DFT results

[TASK on r2SCAN geometries] F-43m phase of InP with O-for-P substitution at 6.25% of the P positions (doping level 1.2×10²¹ cm⁻³), periodic dopant array, charge state q = 0, cell fixed to the undoped r2SCAN+rVV10 lattice, no SOC (remark: not checked against measurements; its carriers are neither clearly free nor bound): calculated mean in-gap impurity-band position ⟨E_IB⟩ − E_VBM = 1.54 eV, calculated bottom of the impurity band in the band gap, measured from the valence band maximum = 0.78 eV, calculated maximum energy of the in-gap impurity band (IB), referenced to E_v = 1.69 eV, occupancy of the in-gap impurity band = 50 %, projection of the in-gap impurity band onto the O atom = 7 %, weight of the in-gap impurity band on the neighbors of O = 38 %
[r2SCAN ΔSCF on r2SCAN+rVV10 geometries] a-Al2O3 (7.2 OH/nm²), O atom (bonded to C, and to Al of the surface) of intact adsorbed benzaldehyde, surface concentration Γ = 0.90 nm⁻² (remark: its lab check passed, but had no case like this; one small patch, and a learned potential made the glass; the surface is metastable, as it has a lower form; less sure, as electrons probably drifted into a level that the hole pulls down): BE(O 1s) relative to E_vac of the surface prior to adsorption (single-line experimental calibration) = 537.98 eV, O 1s core-level shift with respect to the substrate line = 1.95 eV, O 1s XPS shift due to final-state effects, measured from the substrate's own peak = -0.10 eV
[HSE06 ΔSCF on r2SCAN+rVV10 geometries] α-cristobalite SiO2 (101) with silanol number α_OH = 4.9 nm⁻² (single silanols), C atom (in C8H21HfN2O2; bonded to 3 H and C; one of 2 alike) of the adsorbed product of the step O-Hf(NEtMe)3* + glycol → O-Hf(NEtMe)2(OCH2CH2OH)* + HNEtMe (earlier: Hf(NEtMe)4 binds at O-H and loses NEtMe as HNEtMe), surface concentration Γ = 0.61 nm⁻² (remark: not checked against measurements; the product may have lower forms): C 1s photoelectron peak shift on the binding-energy scale, taking C bonded to 3 H and one C in vapor-phase TEMAH as zero = -0.21 eV
[HSE06 ΔSCF on r2SCAN+rVV10 geometries] pristine monoclinic HfO2(-111), Cl atom (bonded to Si, and to Hf of the surface) of intact adsorbed SiMe3Cl, surface concentration Γ = 0.76 nm⁻² (remark: its lab check passed, but had no case like this; at best metastable, as a reacted form is lower): BE(Cl 2p3/2) relative to E_vac of the surface prior to adsorption (single-line experimental calibration) = 205.42 eV
[scalar-relativistic PBE0] Mg–K pair (neutral atoms, isolated), vs. E_cm, classical scattering on the repulsive part of V(r), lowest state found (remark: not checked against measurements): σ_m at 100 eV = 3.22 Å², σ_m at 300 eV = 1.61 Å², σ_m at 1000 eV = 0.716 Å², σ_m at 3000 eV = 0.296 Å²
[r²SCAN] monoclinic HfO2 (P21/c) missing 1.56% of its O atoms, with the resulting vacancies uncompensated, sharing the in-plane lattice of the polar phase's (001) film at 0% biaxial strain, in the orientation where its own energy is lowest, Hf32O63 computational cell (remark: not checked against measurements): average low-frequency dielectric constant at constant strain = 17.7, static ε_zz at fixed strain, z along the film normal, the long axis along z and the twofold axis normal to z = 14.8, mean electronic dielectric constant = 4.72, lowest eigenvalue of the clamped static dielectric tensor = 14.5, intermediate principal value of the clamped static dielectric tensor = 19.0, largest principal static dielectric constant at fixed strain = 19.7
[r²SCAN] Hf0.5Zr0.5O2 (polar orthorhombic Pca2₁) doped with Y on 6.25% of the cation sublattice and charge-balanced by vacancies on 1.56% of O sites, (111) film, -2% biaxial strain, one Hf15Zr15Y2O63 SQS (remark: not checked against measurements): unit-cell dimension a = 5.225 Å, lattice constant b = 5.035 Å, lattice parameter c = 5.086 Å
[a mean-field microkinetic model on RPBE//rev-vdW-DF2 (worse than guessing on published processes)] molybdenum deposition on the (110) face of Mo by thermal ALD cycles of (η⁵-C5H5)Mo(CO)2(NO)/O2/H2, doses: 10 Pa for 2 s then 100 Pa for 10 s then 100 Pa for 10 s, with 5 s purges (remark: this model missed its lab check; the model has no sink for the precursor's carbon, so any that stays limits growth; saturation is unsure, as dense layers rebuild the surface; no growth of Mo, with solid Mo4O11 favoured; that may be false, as this functional puts deposition too far uphill): net Mo loading per cycle at T = 100 °C = 0.00 atoms/nm²
[binary-encounter-Bethe (BEB) theory on Hartree-Fock orbitals with an ωB97M-V threshold] gaseous B(CO), name: carbonylboron (remark: not checked against measurements): total electron-impact ionization cross section at 10 eV = 0.0250 Å², total electron-impact ionization cross section at 12 eV = 0.316 Å², total electron-impact ionization cross section at 15 eV = 0.767 Å², total electron-impact ionization cross section at 20 eV = 1.59 Å², total electron-impact ionization cross section at 30 eV = 2.99 Å², total electron-impact ionization cross section at 50 eV = 4.22 Å²
[scalar-relativistic Hartree-Fock] N–Sr pair (neutral atoms, isolated), lowest-lying state found, measured from the free-atom dissociation limit (remark: not checked against measurements): E_int at R = 0.45 Å = 786.0 eV, E_int at R = 0.5 Å = 585.7 eV, E_int at R = 0.6 Å = 344.6 eV, E_int at R = 0.7 Å = 208.3 eV, E_int at R = 0.8 Å = 124.8 eV, E_int at R = 0.9 Å = 74.72 eV
[BEEF-vdW on rev-vdW-DF2 geometries] bare monoclinic WO3(001) substrate, ordered monolayer of the thiol C11H24S (R-SH → RS* + H*, R = undecyl, H* on a surface anion) (remark: not checked against measurements; a small difference, which magnifies errors; at one density or more, protons moved, so the layer isn't quite the equation's product): grafting energy per additional molecule between grafting densities of 1.84 and 3.69 nm⁻² (negative = favourable) = -1.3 eV
[ωB97M-V//PBE0-D3(BJ)] gas-phase reaction PH2(vinyl) → PH3 + C2H2 (remark: not checked against measurements): enthalpy change of the reaction at 298 K = 150.9 kJ mol⁻¹, Gibbs free energy of reaction at 298 K and 1 bar = 112 kJ mol⁻¹, Gibbs free energy of reaction at 500 K and 1 bar = 85 kJ mol⁻¹, Gibbs free energy of reaction at 700 K and 1 bar = 59 kJ mol⁻¹
[r2SCAN-D4//ωB97X-D3(BJ)] the gas-phase dissociative electron attachment e⁻ + Zr(vinyl)4 → Zr(vinyl)3 + C2H3⁻ (remark: not checked against measurements): thermodynamic threshold energy at 0 K = 2.54 eV
[r2SCAN-D4//ωB97X-D3(BJ)] unimolecular decomposition of GaCl3(AsH3)(g) to GaCl2(AsH3)(g) and Cl(g) (remark: not checked against measurements): bond dissociation energy at 0 K = 4.23 eV
[r²SCAN] a-InGaZnO (In:Ga:Zn = 5:1:3), H atom (of a hydroxyl; nearest O at 0.985 and 1.72 Å; its O has Zn at 2.04 Å (which has 5 O), In at 2.13 Å (6 O), In at 2.47 Å (4 O)) at interstitial H (charge -1; as a hydroxyl; nearest metals Zn at 2.4 Å, In at 2.5 Å, In at 2.6 Å, In at 2.9 Å and In at 3.1 Å) (remark: such values missed their lab check, which had only other elements; a learned potential made the glass; it may ionize in a larger cell; metals trap two of the electrons, and in HSE06 such forms are almost never as stable as charge +1; includes a lasting rearrangement of the glass): NQCC C_Q for ²H = 0.234 MHz, quadrupole asymmetry parameter η = 0.07
[TASK on r2SCAN geometries] P63mc phase of ZnO incorporating 1.2×10²¹ Ti atoms per cm³ in place of 2.78% of its Zn atoms, periodically doped with neutral impurities, r2SCAN cell parameters from before doping, excluding SOC (remark: the same calculation in HSE06 missed its lab check; dopant states pin the Fermi level, so the carrier count is an estimate): calculated E_g(doped) − E_g(undoped), taken between host-like band edges = -0.059 eV